Simulation summary

Formula  System  Theory  Remark  Zn 2p3/2 binding energy (referenced to the vacuum level of the adsorbate-free surface, calibrated to one measured line) [eV]
pristine (10$\bar{1}$0)-oriented slab of wurtzite-phase ZnO  surface Zn atom (bonded to 3 O, and to N of the adsorbate; 0.1 Å above the adsorbate-free surface's top heavy atom; one of 2 alike) beside the adsorbed product of the step N2H4 → NHNH2* + H* (N2H4 dissociates at a bond to H), surface concentration Γ = 0.75 nm⁻²  r²SCAN ΔSCF on r²SCAN+rVV10 geometries  its calibration, in a metal, may not carry over; the product may have lower forms  1026.13